First-principles data

| formula | symmetry | system | functional | remark | result |
|---|---|---|---|---|---|
| gas-phase conversion of RuCl4 to Ru(SiH3)Cl3 via silylation by SiH4 with release of HCl | - | - | ωB97X-D3(BJ) | - | reacting H-Si bond distance in reactant 2 1.48 angstrom; Mayer bond order (MBO) of the reactive H–Si bond in the second reactant 0.96 |
| H-covered GaN(0001) | - | reaction NH2(g) + H* → NH3(g) (abstraction by a radical) at a surface Ga atom, H on three top atoms in four, 1.05 nm² cell | HSE06-D3(BJ)//r²SCAN+rVV10 | r2SCAN+rVV10 missed its lab check on barriers | activation barrier relative to the adsorbed state 0.02 eV; apparent barrier referenced to separated reactants -1.65 eV; barrier for the back reaction of the adsorbed products 1.60 eV; overall reaction barrier, maximum energy rise from any state to a subsequent state, including product desorption 1.97 eV |
| clean (111) surface of copper | - | (dimethylamino)trimethylsilane adsorbed, in-plane cell area 0.88 nm² | transition-state theory on rev-vdW-DF2//r²SCAN+rVV10 | this method missed its lab check on desorption | molecular desorption activation energy from the local Arrhenius slope at 250 °C 0.59 eV; log10 of the molecular desorption rate constant in s⁻¹ at 150 °C 11.0; log10 of the molecular desorption rate constant in s⁻¹ at 250 °C 12.4 |
| alpha-quartz SiO$_2$ | - | Al$_\text{Si}$–V$_\text{O}$, charge +1, atom: O with 3 Si at 1.77 to 1.82 Å, 1.8 Å from the defect | r2SCAN | - | ground-state Bader charge of O -1.66 e; O Bader charge variation ΔQ with respect to the perfect lattice -0.04 e |
| ZnInGaO$_4$ | R3m | Cr$_\text{i}$ defect, dopant-favourable growth limit, μ_Cr − μ_Cr(elemental) = -1.77 eV | r²SCAN with HSE06 band edges | a lower state may be missing; the defect may not keep this charge in a larger cell; an unsure finite-size correction; not checked against measurements | defect formation energy at the valence band maximum (q = +6) -5.16 eV |
| half-monolayer (2×1) phase of O in triply coordinated sites on Mo(110) | - | Si atom (bonded to 2 C and 2 N, and to O of the surface) of intact adsorbed SiMe2(NMe2)2, surface coverage 0.89 nm⁻² | r²SCAN on r²SCAN+rVV10 geometries | - | Bader charge on Si in the ground state 2.90 e; Bader charge of Si with the core hole (hole charge included) 2.22 e; gain in QTAIM electron population of the adsorbate due to the core hole (exaggerates the charge transfer) 0.54 |
| w-AlN | - | V$_\text{Al}$–H$_\text{i}$, charge -1, spin 1/2, about Cs symmetry, nucleus: H with 1 N at 1.03 Å, part of the defect, 2.65 Å from the atom with the most spin | r²SCAN on HSE06 geometries | - | isotropic component of the ¹H hyperfine tensor 0.84 MHz; axial component b of the ¹H hyperfine tensor (with A∥ = a + 2b) 3.28 MHz; ∫(ρ↑ − ρ↓) dV over the atom's Voronoi cell 0.004 electrons |
| bare C54 TiSi$_2$(001) surface | - | reaction HfCl4 → HfCl3* + Cl* at a full inhibitor layer of butylphosphonic acid (bound by BuPO3H2 → PC4H10O3* + H*; 3.8 per nm²), less one molecule per cell,, 1.57 nm² supercell, gas pressure 10 Pa | transition-state theory on rev-vdW-DF2//r²SCAN+rVV10 | not checked against measurements; an unconfirmed saddle; other bonds change too; the slab has a lower form; with estimated vibrations | Arrhenius activation energy E$_a$ with the adsorbed state as initial state, T = 250 °C 0.30 eV; log10 of the surface reaction rate constant relative to the adsorbed state, k in s⁻¹, T = 250 °C 10.2; log k$_b$ (base 10, backward reaction, s⁻¹) at 250 °C 12.3; lg(r$_f$ / s⁻¹) per site, reverse reaction excluded, T = 250 °C 4.1 |
| Al | Fm-3m | Mg on Al's site at the coherent twin boundary on (111) | r²SCAN (VASP) | - | Bader charge on Mg at the site closest to the fault plane 1.5 e; closest magnesium–aluminum contact at the position nearest the plane of the fault 2.852 angstrom; off-center displacement of Mg at the site closest to the fault plane 0.00 angstrom; net atomic charge of Mg from Bader analysis, far from the fault 1.5 e; smallest magnesium–aluminum separation well away from the fault 2.848 angstrom; Mg off-site displacement (far from the fault plane) 0.00 angstrom |
| Si(100)-(2×1):F with one F per dimer atom | - | etch step F2(g) → F (on a further Si and a further Si) + F (on the site's neighbour Si), with the surface's Si-Si parted (the first reaction of F2 near the Si-Si dimer bond of (*O)2(*SiF)SiF; O inserted in two of its back bonds), A$_{cell}$ = 1.18 nm² | HSE06-D3(BJ)//r²SCAN+rVV10 | its k-points omit Γ, so the gap may be too wide | calculated thin-slab energy gap before the reaction step, taking surface states into account 2.03 eV; highest occupied orbital energy of the initial slab on the absolute vacuum scale -7.17 eV; E$_{LUMO}$ − E$_{vac}$ of the slab before reaction -5.15 eV; calculated energy gap E$_g$ of the thin slab with its surface states at the transition state 1.37 eV; calculated post-reaction thin-slab bandgap (products adsorbed, surface states included) 1.70 eV |
| Ir(111) with a quarter monolayer of O adsorbed at fcc hollows in a (2×2) pattern | - | C atom (in CO; bonded to O, and to Ir of the surface) of reacted CoCp(CO)2 (split into C6H5CoO (on Ir) and CO (on Ir)), surface coverage 0.98 nm⁻² | RPBE ΔSCF on r²SCAN+rVV10 geometries | not checked against measurements; other products may be lower | C 1s CLS (ref. C bonded to O and Co in gaseous Co(C5H5)(CO)2, work function of the adsorbate-free surface added) -1.08 eV |
| gaseous GaMe2(O2CH) | - | name: (formato)dimethylgallium | binary-encounter-Bethe (BEB) theory on Hartree-Fock orbitals with an ωB97M-V threshold | not checked against measurements | total electron-impact ionization cross section at 12 eV 0.225 Å²; total electron-impact ionization cross section at 15 eV 0.976 Å²; total electron-impact ionization cross section at 20 eV 3.57 Å²; total electron-impact ionization cross section at 30 eV 7.68 Å²; total electron-impact ionization cross section at 50 eV 11.5 Å²; total electron-impact ionization cross section at 70 eV 12.6 Å² |